DFT results

| compound | space group | theory | remark | GeS2–SnS2 mixing energy (I-42d endmembers as reference) [meV atom⁻¹] |
|---|---|---|---|---|
| SnGeS4 | #82 | WC | doubtful: it includes the strain energy of another functional's geometry | -4.061 |